formula; space group; functional; remark; E_f [eV atom⁻¹]; measured
monoclinic ordered Mg0.5Zn0.5SiO3; #15; DFT (PBE); doubtful: it includes the strain energy of another functional's geometry; -2.52; -
monoclinic C5GeSi4Sn2; #8; DFT (PBEsol); -; 0.39; -
orthorhombic CNTaW; #25; PET-OMAD-S (machine-learned potential); -; -0.75; -
orthorhombic Al3AsP2; #21; MACE-MPA-0 (machine-learned potential); -; -0.58; -
orthorhombic NiPtSi2; #31; PW91; doubtful: it includes the strain energy of another functional's geometry; -0.55; -
cubic CsF6KPd; #216; PET-MAD-S 1.6 (machine-learned potential); -; -2.34; -
epsilon-FeSi; P213; DFT (PBE); doubtful: it includes the strain energy of another functional's geometry; -0.42; formation enthalpy -80.3 kJ/mol (298 K)
monoclinic GeHfO8TiZr; #3; DFT (PBE); -; -2.84; -
rhombohedral ordered YSc0.5In0.5N2; #166; r²SCAN+SOC; doubtful: it includes the strain energy of another functional's geometry; -1.47; -
orthorhombic BGaMn2; #31; SevenNet-l3i5 (machine-learned potential); -; -0.09; -
orthorhombic S2SeZn3; #44; PET-OMAD-S+D3(BJ) (machine-learned potential); -; -0.78; -
rhombohedral ordered AlSb0.5P0.5; #160; MACE-MPA-0 (machine-learned potential); -; -0.32; -
ScTa3Re2; Imm2; DFT (PBE); -; -0.19; -
monoclinic ordered Al0.25In0.125Ga0.625As; #8; DFT-LDA; -; -0.35; -
IrCoSi4; R-3m; MACE-MPA-0 (machine-learned potential); -; -0.48; -
cinnabar CdTe; P3121; PET-OMat-S (machine-learned potential); -; -0.36; CdTe (zincblende, F-43m): formation enthalpy -100 kJ/mol
orthorhombic NbO8Ta2W; #44; DFT (PBEsol); -; -2.46; -
rhombohedral Co6Ir; #148; DFT (PBEsol); -; 0.04; -
rhombohedral ordered PbS0.2Se0.4Te0.4; #160; DFT (PBEsol); -; -0.47; -
orthorhombic Cl3Cs2F3Pt; #42; PET-MAD-S 1.6 (machine-learned potential); -; -1.95; -
monoclinic N2OSiTi; #4; MACE-MPA-0 (machine-learned potential); -; -1.73; -
monoclinic ordered Sn0.5Ge0.5Sb2Te4; #8; DFT-LDA; doubtful: it includes the strain energy of another functional's geometry; -0.13; -
tetragonal ordered Hg0.2Mg0.8Te; #82; SevenNet-0 (machine-learned potential); -; -0.75; -
hexagonal N2NbV; #187; DFT (PBEsol); -; -1.32; -